{"formula": "Pd3CuZn", "sg": "Cmcm", "xc": "r²SCAN", "mean Pd Bader volume [Å3]": 15.8, "mean Cu Bader volume [Å3]": 10.9, "mean Zn Bader volume [Å3]": 10.7}
{"formula": "InGa2Al", "sg": "P4/mmm", "xc": "r²SCAN", "mean In Bader volume [Å3]": 22.7, "mean Ga Bader volume [Å3]": 20.4, "mean Al Bader volume [Å3]": 14.5}
{"formula": "Ca3Mg3Ga8", "sg": "Immm", "xc": "r²SCAN", "mean Ca Bader volume [Å3]": 14.6, "mean Mg Bader volume [Å3]": 9.8, "mean Ga Bader volume [Å3]": 26.4}
{"formula": "La2MnSb4", "sg": "P-4m2", "xc": "r2SCAN+rVV10", "mean La Bader volume [Å3]": 23.4, "mean Mn Bader volume [Å3]": 16.0, "mean Sb Bader volume [Å3]": 35.2}